DFT results

Crystal	Symmetry	System	Theory	ΔE_S* (MLFF energy and relaxation, not DFT-relaxed) [eV]
rhombohedral PdCu6	R-3m	(10-17) surface plane, slab: large	learned potential, on a structure that it relaxed and DFT didn't	-1.48
monoclinic ScHf6Zr3N12	P2/m	(310) surface plane, slab: large	learned potential, on a structure that it relaxed and DFT didn't	-1.66